DFT results

InGa3 [P4mm], substitutional Cd impurity at the In site, 1 of 8 replaced | PBEsol+D3 (remark: doubtful: it includes the strain energy of another functional's geometry) | energy of substitution 0.0 eV
HfPt2S6 [R-3] | vdW-DF3-opt1 | cell volume per atom 20 A^3/atom